formula	symmetry	system	method	remark	DOS near EF (about ±0.2 eV) [states/eV per atom]
Ta₂VC₃	P-3m1, no. 164	(10-10) face, 5.4 Å slab	DFT (PBE)	-	0.409
elemental tantalum	-	(111) surface slab, ca. 10 Å thick, outermost tantalum exchanged for niobium	DFT (PBE)	-	1.214
YRu₂Si₂	I4/mmm, no. 139	(100) face, 4.1 Å slab	DFT (PBEsol)	-	0.904
Ti₂RuAl	P4/mmm, no. 123	(110) face, 6.6 Å slab	DFT (PBEsol)	-	0.904
cubic zirconium(IV) carbide	-	(110) face, 10.0 Å slab	DFT (PBE)	-	0.325
TiMoSi4	F222	(110) surface, 8.2 Å film	RPBE	-	0.517
Th	Fm-3m	(110) surface, 7.0 Å film	WC	doubtful	1.639
LiYGa4	P-6m2	(11-20) surface, 4.4 Å film	r2SCAN meta-GGA	-	0.630